Calculated properties

r²SCAN+rVV10 gives orthorhombic CsSnI$_2$Br (space group Pmmm) (P21/m symmetry prior to optimization) (remark: doubtful: it includes the strain energy of another functional's geometry) a total-energy difference E − E_Pmmm of 0.030 meV atom⁻¹.